First-principles data

* Al substituting for Hf at the 180° domain wall on (110) in ferroelectric orthorhombic (Pca2_1) Hf<sub>0.5</sub>Zr<sub>0.5</sub>O<sub>2</sub>, with the tetragonal pattern reversed and the polar layers in register, cations ordered in planes that alternate along c, charge -1, defect at (0, 0, 0) of the non-polar parent's cell, one defect per 74 Å² of wall, wall moving with oxygen crossing the cation plane: r2SCAN+rVV10 (remark: not checked against measurements; depends on the cell's width) DW migration barrier, defect-free, same wall area 0.245 eV
* Sc substituting for Ga paired with O substituting for N at the 180° domain wall on (10-10) in wurtzite GaN, the zigzag inversion boundary IDB*, charge +1, defect at (0.333, 0.667, 0) and (0.333, 0.667, -0.5) of the non-polar parent's cell, one defect per 99 Å² of wall, wall moving held flat: PBEsol on r2SCAN+rVV10 geometries (remark: not checked against measurements) DW migration barrier, defect-free, same wall area 3.305 eV
* Hf-site Y at the (011) head-to-tail 90° domain boundary in ferroelectric Pca21 HfO<sub>2</sub>, a twin that exchanges b and c, by the operation (a,c,b), charge -1, defect at (0.5, 0.5, 0) of the non-polar parent's cell, one defect per 74 Å² of wall, wall moving with oxygen staying in its cation tetrahedron: HSE06 on r2SCAN+rVV10 geometries (remark: not checked against measurements) DW migration barrier, defect-free, same wall area 0.060 eV
* Al in place of Hf paired with a vacancy of O at the 180° domain wall on (010) in polar orthorhombic (Pca21) HfO2, with the tetragonal pattern reversed and the polar layers in register, which is locally Pbca, charge +1, defect at (0, 0, 0) and (0.25, -0.25, -0.25) of the non-polar parent's cell, 3-fold O site, one defect per 53 Å² of wall, wall moving with oxygen crossing the cation plane: LDA on r2SCAN+rVV10 geometries (remark: not checked against measurements) DW migration barrier, defect-free, same wall area 0.840 eV
* Gd substituting for Hf at the 180° domain wall on (010) in ferroelectric orthorhombic (Pca2_1) HfO<sub>2</sub>, with the tetragonal pattern kept and the polar layers in register, charge -1, defect at (0, 0, 0) of the non-polar parent's cell, one defect per 53 Å² of wall, wall moving with oxygen staying in its cation tetrahedron: LDA on r2SCAN+rVV10 geometries (remark: not checked against measurements) DW migration barrier, defect-free, same wall area 0.191 eV
* N_O at the 180° (100) domain wall in tetragonal BaTiO<sub>3</sub>, with a and b clamped to SrTiO3, charge -1, defect at (0.5, 0.5, 0) of the non-polar parent's cell, one defect per 65 Å² of wall, wall moving held flat: HSE06 on r2SCAN+rVV10 geometries (remark: not checked against measurements; may not be converged with the cell's length) DW migration barrier, defect-free, same wall area 0.413 eV
* Y substituting for Hf paired with an O vacancy at the 180° domain wall on (010) in polar orthorhombic (Pca2₁) Hf<sub>0.5</sub>Zr<sub>0.5</sub>O<sub>2</sub>, with the tetragonal pattern reversed and the polar layers in register, which is locally Pbca, cations ordered in planes that alternate along c, charge +1, defect at (0, 0, 0) and (-0.25, -0.25, 0.25) of the non-polar parent's cell, 3-fold O site, one defect per 53 Å² of wall, wall moving with oxygen crossing the cation plane: PBEsol on r2SCAN+rVV10 geometries (remark: not checked against measurements) DW migration barrier, defect-free, same wall area 0.729 eV
* Nb_Ti at the 180° (110) domain wall in tetragonal PbTiO<sub>3</sub>, with a and b clamped to SrTiO3, charge +1, defect at (0.5, 0.5, 0.5) of the non-polar parent's cell, one defect per 91 Å² of wall: r2SCAN on r2SCAN+rVV10 geometries (remark: not checked against measurements) DW migration barrier, defect-free, same wall area 0.353 eV
* missing N atom at the 180° domain boundary on (10-10) in wurtzite-phase AlN, the zigzag inversion boundary IDB*, at +4% biaxial strain across the polar axis, charge +1, one defect per 94 Å² of wall, wall moving held flat: HSE06 on r2SCAN+rVV10 geometries (remark: not checked against measurements) DW migration barrier, defect-free, same wall area 1.975 eV
* tin on the niobium sublattice at the 180-degree (11-20) domain wall in R3c-phase LiNbO<sub>3</sub>, the Y wall, charge -1, defect at (0, 0, 0) of the non-polar parent's rhombohedral cell, one defect per 82 Å² of wall: HSE06 on r2SCAN+rVV10 geometries (remark: not checked against measurements) DW migration barrier, defect-free, same wall area 0.219 eV
* N in place of O at the 180° domain wall on (010) in polar orthorhombic (Pca21) HfO2, with the tetragonal pattern kept and the polar layers in register, charge -1, defect at (0.25, 0.25, 0.25) of the non-polar parent's cell, 4-fold O site, one defect per 53 Å² of wall, wall moving with oxygen staying in its cation tetrahedron: r2SCAN+rVV10 (remark: not checked against measurements) DW migration barrier, defect-free, same wall area 0.264 eV
* La substituting for Zr paired with an O vacancy at the 180° domain wall on (010) in polar orthorhombic (Pca2₁) ZrO<sub>2</sub>, with the tetragonal pattern kept and the polar layers in register, charge +1, defect at (0, 0, 0) and (-0.25, -0.25, -0.25) of the non-polar parent's cell, 3-fold O site, one defect per 54 Å² of wall, wall moving with oxygen staying in its cation tetrahedron: r2SCAN+rVV10 (remark: not checked against measurements) DW migration barrier, defect-free, same wall area 0.096 eV
* Ca_Ba at the 180° (100) domain wall in tetragonal BaTiO<sub>3</sub>, with a and b clamped to SrTiO3, charge 0, defect at (0, 0, 0) of the non-polar parent's cell, one defect per 65 Å² of wall, wall moving held flat: LDA on r2SCAN+rVV10 geometries (remark: not checked against measurements; may not be converged with the cell's length) DW migration barrier, defect-free, same wall area 0.350 eV
* Sr substituting for Hf paired with an O vacancy at the 180° domain wall on (010) in polar orthorhombic (Pca2₁) Hf<sub>0.5</sub>Zr<sub>0.5</sub>O<sub>2</sub>, with the tetragonal pattern reversed and the polar layers in register, which is locally Pbca, cations ordered in planes that alternate along c, charge 0, defect at (0, 0, 0) and (0.25, -0.25, -0.25) of the non-polar parent's cell, 3-fold O site, one defect per 53 Å² of wall, wall moving with oxygen crossing the cation plane: r2SCAN on r2SCAN+rVV10 geometries (remark: not checked against measurements) DW migration barrier, defect-free, same wall area 0.774 eV
* tetragonal PbTiO<sub>3</sub>:Ta (Ta_Ti at a head-to-tail 90° DW, wall plane (101)), charge +1, defect at (0.5, 0.5, 0.5) of the non-polar parent's cell, one defect per 89 Å² of wall: r2SCAN+rVV10 (remark: not checked against measurements; a lower bound) DW migration barrier, defect-free, same wall area 0.043 eV
* missing N atom at the 180° domain boundary on (10-10) in wurtzite-phase GaN, the zigzag inversion boundary IDB*, charge +1, one defect per 99 Å² of wall, wall moving held flat: r2SCAN on r2SCAN+rVV10 geometries (remark: not checked against measurements) DW migration barrier, defect-free, same wall area 3.418 eV
* C in place of N at the 180° domain wall on (10-10) in wurtzite AlN, the zigzag inversion boundary IDB*, charge -1, one defect per 93 Å² of wall, wall moving held flat: HSE06 on r2SCAN+rVV10 geometries (remark: not checked against measurements) DW migration barrier, defect-free, same wall area 3.071 eV
* N substituting for O at the 180° domain wall on (100) in ferroelectric orthorhombic (Pca2_1) Hf<sub>0.5</sub>Zr<sub>0.5</sub>O<sub>2</sub>, with the tetragonal pattern kept and the polar layers in register, cations ordered in planes that alternate along c, charge -1, defect at (0.25, 0.75, 0.25) of the non-polar parent's cell, 3-fold O site, one defect per 51 Å² of wall, wall moving with oxygen staying in its cation tetrahedron: HSE06 on r2SCAN+rVV10 geometries (remark: not checked against measurements; depends on the cell's width) DW migration barrier, defect-free, same wall area 0.297 eV
* substitutional Sc on the Al site with a paired N vacancy at the 180° domain boundary on the (10-10) plane in wurtzite AlN, the zigzag inversion boundary IDB*, charge +1, defect at (0.333, 0.667, 0) and (0.333, 0.667, 0.5) of the non-polar parent's cell, one defect per 93 Å² of wall, wall moving held flat: r2SCAN+rVV10 (remark: not checked against measurements) DW migration barrier, defect-free, same wall area 3.109 eV
* F_O at the 180° (100) domain wall in tetragonal PbTiO<sub>3</sub>, with a and b clamped to SrTiO3, charge +1, defect at (0, 0.5, 0.5) of the non-polar parent's cell, one defect per 65 Å² of wall, wall moving held flat: r2SCAN+rVV10 (remark: not checked against measurements) DW migration barrier, defect-free, same wall area 0.317 eV
* Mg dopant on the Al sublattice at the (21-30)-plane 180° domain wall in wurtzite AlN, an IDB* with a kink every 2½ cells, whose step moves those kinks, at -2% biaxial strain across the polar axis, charge -1, one defect per 81 Å² of wall: HSE06 on r2SCAN+rVV10 geometries (remark: not checked against measurements) DW migration barrier, defect-free, same wall area 1.235 eV
* Nb substituting for Hf at the 180° domain wall on (100) in ferroelectric orthorhombic (Pca2_1) HfO<sub>2</sub>, with the tetragonal pattern kept and the polar layers in register, charge +1, defect at (0, 0, 0) of the non-polar parent's cell, one defect per 51 Å² of wall, wall moving with oxygen staying in its cation tetrahedron: r2SCAN on r2SCAN+rVV10 geometries (remark: not checked against measurements; depends on the cell's width) DW migration barrier, defect-free, same wall area 0.321 eV
* O-bound H⁺ at the 180° DW on (100) in o-HfO<sub>2</sub> (Pca2_1), with the tetragonal pattern kept and the polar layers in register, charge +1, defect at (0.25, 0.25, 0.25) of the non-polar parent's cell, 4-fold O site, one defect per 51 Å² of wall, wall moving with oxygen staying in its cation tetrahedron: r2SCAN+rVV10 (remark: not checked against measurements; depends on the cell's width) DW migration barrier, defect-free, same wall area 0.308 eV
* H⁺ bonded to N at the 180° (21-30) domain wall in wurtzite GaN, an IDB* with a kink every 2½ cells, whose step moves those kinks, charge +1, one defect per 87 Å² of wall: r2SCAN on r2SCAN+rVV10 geometries (remark: not checked against measurements) DW migration barrier, defect-free, same wall area 1.135 eV